Calculated properties

Crystal  Symmetry  System  Theory  Result
TiSe3  P21/m  +1.2% shear strain between [010] and [100]  DFT (LDA)  mean density of states in a window of roughly ±0.2 eV centred on E$_{F}$ 0.176 states/eV per atom
V2IrCu  P4/mmm  -  SG4  mean density of states in a window of roughly ±0.2 eV centred on E$_{F}$ 1.257 states/eV per atom; ⟨v$_{F}$⟩ 3.216 10⁵ m/s
Ge3 Pb1 Si1  #44  -  DFT (LDA)  mean density of states in a window of roughly ±0.2 eV centred on E$_{F}$ 0.110 states/eV per atom
Ge2 N2 O1  #139  -  WC  mean density of states in a window of roughly ±0.2 eV centred on E$_{F}$ 0.148 states/eV per atom